Simulation summary

Task: estimate the r²SCAN+rVV10 result for a single nickel atom on the (100) face of tantalum.
Answer: nearest-neighbor Ta distance at the saddle point of the minimum-barrier hop 2.39 angstrom, height above the topmost atom of the clean surface at the saddle point of the lowest-barrier hop 1.88 angstrom, Bader charge at the saddle point of the lowest-barrier hop -0.65 e and abs(μ_spin) on the adatom (Hirshfeld, easiest-hop saddle) 0.00 μ_B